Computed values

crystal, symmetry, functional, result
Sn4Rh, "I4/mmm, #139", PBE, volumetric mass density 7.60 g cm⁻³; decomposition energy ΔE_d (compound minus competing phases) 66 meV atom⁻¹; cohesive energy (E_coh) 3.87 eV atom⁻¹; total density of states (TDOS) at E_F 0.42 per eV per atom
CaCrCl4, P-1, r2SCAN+rVV10, volumetric mass density 2.58 g cm⁻³; decomposition energy ΔE_d (compound minus competing phases) 40 meV atom⁻¹; cohesive energy (E_coh) 3.96 eV atom⁻¹
BiLa4O4I, "Cmmm, #65", PBE, volumetric mass density 6.79 g cm⁻³; decomposition energy ΔE_d (compound minus competing phases) -39 meV atom⁻¹; cohesive energy (E_coh) 6.14 eV atom⁻¹
TiKO2, "R-3m, #166", r2SCAN, volumetric mass density 3.93 g cm⁻³; decomposition energy ΔE_d (compound minus competing phases) 103 meV atom⁻¹; cohesive energy (E_coh) 5.39 eV atom⁻¹; total density of states (TDOS) at E_F 0.22 per eV per atom
AlRuMn, "P3m1, #156", r2SCAN, volumetric mass density 7.54 g cm⁻³; decomposition energy ΔE_d (compound minus competing phases) 9 meV atom⁻¹; cohesive energy (E_coh) 4.88 eV atom⁻¹; total density of states (TDOS) at E_F 0.40 per eV per atom
SnCoF8, "C2, #5", r2SCAN+U, volumetric mass density 4.44 g cm⁻³; decomposition energy ΔE_d (compound minus competing phases) 61 meV atom⁻¹
MgFeF4, Cmmm, r2SCAN+U, volumetric mass density 3.73 g cm⁻³; decomposition energy ΔE_d (compound minus competing phases) 13 meV atom⁻¹
NbSiSb, P4/nmm, r2SCAN, volumetric mass density 7.35 g cm⁻³; decomposition energy ΔE_d (compound minus competing phases) -28 meV atom⁻¹; cohesive energy (E_coh) 5.01 eV atom⁻¹; total density of states (TDOS) at E_F 0.16 per eV per atom